Calculations on monoclinic Y4AsSbBi2 [P2/m, No. 10] (lattice fixed to that of Sc4AsSbBi2) with r²SCAN+SOC yield a near-Fermi-level density of states (DOS, window half-width ≈ 0.2 eV) of 0.147 states/eV per atom.
Calculations on orthorhombic Au2K [Imma, No. 74] with HISS yield a near-Fermi-level density of states (DOS, window half-width ≈ 0.2 eV) of 0.200 states/eV per atom.
Calculations on SrAu4ZnIn [I-4m2] with DFT-HSE06 yield a near-Fermi-level density of states (DOS, window half-width ≈ 0.2 eV) of 0.337 states/eV per atom.
With TPSS, we obtain for L10 NiFe [P4/mmm] (+3% uniaxial strain along [100]) a near-Fermi-level density of states (DOS, window half-width ≈ 0.2 eV) of 0.636 states/eV per atom, a mean Fermi velocity ⟨v_F⟩ of 4.555 10⁵ m/s, a spin polarisation in the vicinity of the Fermi level of -49.95 %, a maximum local spin moment of 2.649 Bohr magnetons and a stress along the uniaxial loading direction (positive for tension) of 8.599 GPa. Experimentally, unstrained Fe0.5Ni0.5 (alloy, Fm-3m) has an ordered moment of 2.54 μB (single crystal, for Fe, 300 K, disordered, neutron scattering).